| crystal | space group | experimental value | functional | ΔEf [eV atom⁻¹] |
|---|---|---|---|---|
| cubic BeTe (beryllium telluride) | F-43m, No. 216 | - | r²SCAN | -0.47 |
| beta-gallia | C2/m, No. 12 | formation enthalpy -1080 kJ/mol (298 K) | r²SCAN | -2.09 |
| cubic RbNa2Bi | Fm-3m, No. 225 | - | r2SCAN+rVV10 | -0.51 |
| rhombohedral caesium germanium bromide | - | - | r²SCAN | -1.24 |
| orthorhombic Pb2Bi | Immm, No. 71 | - | r²SCAN | 0.07 |
| rhombohedral MgZn2O3 | R3m, No. 160 | - | r²SCAN | -2.04 |
| rock-salt europium monosulfide | - | formation enthalpy -443.5 kJ/mol | r²SCAN | -2.46 |
| tetragonal germanium oxide | - | formation enthalpy -580 kJ/mol (tetragonal, 298 K) | r²SCAN | -1.82 |
| LiMnPO4 | Pnma | - | r²SCAN | -2.43 |